Simulation summary

| formula | symmetry | system | functional | remark | result |
|---|---|---|---|---|---|
| PbSe | P63/mmc | (11-20) surface, 8.4 Å film | HSE06 | doubtful: it includes the strain energy of another functional's geometry | surface energy 0.26 J/m² |
| MnBe5Te6 | Cm | - | PBEsol | - | formation energy -0.26 eV per atom |